1. (101) surface of α-cristobalite SiO2 with 4.9 F/nm², ligand transfer F* + B(CH3)3 → CH3* + BF(CH3)2, which hands CH3 to a top Si atom (originally bonded to 3 O and 1 F), A = 1.63 nm² per surface cell: r2SCAN+rVV10 (remark: this method missed its lab check on barriers) energy barrier from the adsorbed state 1.82 eV, ETS − E_separated reactants 1.50 eV, energy barrier of the back reaction from the adsorbed products 2.08 eV, maximum energy climb along the path through desorption, from any state to a later one 1.82 eV